DFT results

formula	symmetry	theory	result
AgBrF5	P-1	r2SCAN+rVV10	energy of formation -1.1 eV per atom
TaCoRu	P63/mmc	r2SCAN	sizes of spin moments (with spin-orbit coupling, Co) 0.38 μB